Computed values

Crystal & Space group & Case & Functional & Remark & Surface formation energy [J/m2] \\
\hline
PtSeTe & C2/m & (010) surface, 8.0 Å film & HSE & doubtful: it includes the strain energy of another functional's geometry & 0.9 \\
BaInGe & P3m1 & (11-20) surface, 9.1 Å film & HSE & doubtful: it includes the strain energy of another functional's geometry & 0.6 \\
TiZrTe₃(010) surface & P2₁/m & 9.5-Å-thick slab & HSE & doubtful: it includes the strain energy of another functional's geometry & 0.6 \\
Rh₈Cr(110) surface & I4/mmm & 11.3-Å-thick slab & mBEEF & doubtful: it includes the strain energy of another functional's geometry & 2.3 \\
TlO₃Cl(112̄0) surface & R3m & 11.9-Å-thick slab & r²SCAN & - & 0.2 \\
Al₃CoRu₂(100) surface & P4/nmm & 6.2-Å-thick slab & GGA-PBEsol & - & 2.5 \\
NbTa₂P₃(101̄0) surface & R32 & 9.9-Å-thick slab & PET-OMAD-S (machine-learned potential) & - & 2.5 \\
Ru₃NbTaTi(110) surface & P4mm & 6.5-Å-thick slab & PET-MAD-S 1.6 (machine-learned potential) & - & 2.4 \\